DFT results

interstitial H near the interface of amorphous HfO2 on amorphous In3GaZn2O8 (0.8 Å into the amorphous In3GaZn2O8 from interface 2, bonded to 1 O at charge +1, bonded to 1 In at charge -1) was studied in HSE (remark: one site in one model), where its net spin moment (charge state -1) equals 0.00 μB, its length of the H atom's shortest bond, to In (charge state -1) equals 1.788 Å and its intrinsic atomic orbital (IAO) charge of the H atom (charge state -1) equals -0.24 e. Within HSE, an As dangling bond (backed by one As, one Ga and one In) with added H near the interface of Al2O3 on As-terminated In0.5Ga0.5As(001) (0.9 Å beneath the top (001) surface of In0.5Ga0.5As, As-terminated, in contact with Al2O3, interface 1) (remark: one site in one model; the defect moves or rebonds away from this site) is found to have a net spin moment (charge state -2) of 0.00 μB. An O atom (bonded to 2 In and 2 Zn; to 3 In without the defect; 2.44 Å from the defect) at an O vacancy holding two H (charge 0; as two H on metals; the missing O was bonded to 4 In; nearest metals In at 2.1 Å, In at 2.2 Å, In at 2.6 Å, In at 2.6 Å and In at 3.3 Å) in amorphous indium gallium zinc oxide with an atomic ratio of In:Ga:Zn = 4:2:3 was studied in HSE06 on r2SCAN geometries (remark: such values missed their lab check; a learned potential made the glass), where its quadrupole coupling C_Q of ¹⁷O equals 2.08 MHz. Nb dopant on the Hf site at the 180° (100) domain wall in orthorhombic Pca2_1 HfO2 (no sign change of the tetragonal X2⁻ mode, polar layers in register, net charge +1, defect at fractional position (0, 0, 0) of the nonpolar parent, wall area 51 Å² per defect, wall migration by the shift-inside path (O stays in its cation tetrahedron)) was studied in PBEsol on r2SCAN+rVV10 geometries (remark: not checked against measurements; depends on the cell's width), where its barrier for the same area of wall without the defect equals 0.321 eV. orthorhombic Au3Zn (space group Cmce, No. 64) (DFT structure at the r2SCAN level, a axis longest and c shortest) was studied in GGA-PBEsol, where its product ρλ of resistivity and mean free path (constant mean free path, along a) equals 23.3 ×10⁻¹⁶ Ω m², its product ρλ of resistivity and mean free path (constant mean free path, along b) equals 17.9 ×10⁻¹⁶ Ω m², its product ρλ of resistivity and mean free path (constant mean free path, along c) equals 18.9 ×10⁻¹⁶ Ω m² and its product ρλ of resistivity and mean free path (constant mean free path, from the conductivity's mean over directions) equals 19.8 ×10⁻¹⁶ Ω m². Within r2SCAN on HSE06 geometries, an antimony dopant on an aluminum site in sapphire (alumina) (charge +1, spin 1/2, about C3 symmetry, nucleus: O with 4 Al at 1.84 to 2.00 Å, 4.2 Å from the atom with the most spin, mean of 3 alike) (remark: this charge is never the stable one) is found to have a net spin on the atom (in its Voronoi cell) of 0.008 electrons. the aqueous cleavage of the Al-O bond of [Al(H2O)5-OH2]³⁺ by water (water ligand exchange in neat water with 3 additional explicit waters) was studied in PBE0-D3(BJ)/SMD//B3LYP-D4 (remark: this method missed its lab check; continuum solvation is poor at so high a charge; ωB97M-V's barriers on metals are below measured ones), where its Gibbs energy barrier at 25 °C (largest rise from the reactants or any minimum reached first) equals 53.8 kJ/mol and its log10 of the Eyring rate per bond in s⁻¹ (25 °C, in pure water) equals 3.4. Within a collision-limit estimate on ωB97M-V//PBE0-D3(BJ), the gas-phase reaction InCl2(hmds) → InCl2 + hmds (hmds: bis(trimethylsilyl)amido) (remark: not checked against measurements) is found to have a log10 of an upper bound on the high-pressure rate constant in s⁻¹ (200 °C) of -15.4, a log10 of an upper bound on the high-pressure rate constant in s⁻¹ (300 °C) of -9.0 and a log10 of an upper bound on the high-pressure rate constant in s⁻¹ (400 °C) of -4.6.